According to HSE06@PBE, SnMoS4 [P-6m2] has a calculated smallest direct gap of 1.572 eV.
At the WC level, trigonal HgZn$_5$S$_6$ [P3m1] (lattice fixed to that of Cd$_5$HgS$_6$) shows a calculated smallest direct gap of 0.375 eV.
According to DFT-HSE06, tetragonal TiZrHf$_2$O$_8$ [I-42m] has a calculated smallest direct gap of 5.200 eV.
At the HSE06@PBE level, orthorhombic SnGeO$_2$ [Cmc2$_1$] shows a calculated smallest direct gap of 2.933 eV.
According to B3LYP, Cd2STe [P3m1] (+3% biaxial strain in the (0001) plane) has a calculated smallest direct gap of 1.185 eV.
According to HSE06+D3(BJ), monoclinic ZnMgSi$_2$O$_6$ [C2/c] (shear strain of +1.5% between the [100] and [010] directions) (remark: doubtful: the cell may not be fully relaxed) has a calculated smallest direct gap of 6.173 eV.
According to DFT-PBE, orthorhombic ZnCd$_2$MgO$_4$ [Amm2] has a calculated smallest direct gap of 0.456 eV.
According to HSE06@PBE, orthorhombic Sn$_2$ZrPb$_3$O$_9$ [Pmm2] (biaxially strained by +1% in the (001) plane) has a calculated smallest direct gap of 3.292 eV.